DFT results

Within DFT (r2SCAN), tetragonal AlBP₂ (P4̄m2) is found to have a lowest q = 0 optical phonon frequency ν_opt (minus sign if imaginary) of 120.8 cm⁻¹.